[SevenNet-0 (machine-learned potential)] GaAl3S6 in Cm, #8 (remark: without LO-TO splitting): ω_max(Γ) = 434 1/cm